Computed values

With r2SCAN, we obtain for antifluorite lithium sulfide ((110) plane strained biaxially by +1.2%) a strain-induced change in total energy of 1.155 meV per atom and a mean in-plane stress (negative in compression) of 1.134 GPa.
With vdW-DF-cx, we obtain for cubic tungsten trioxide (uniaxial [001] strain of -4.5%) a strain-induced change in total energy of 67.09 meV per atom and a uniaxial normal stress (compression negative) of -36.55 GPa.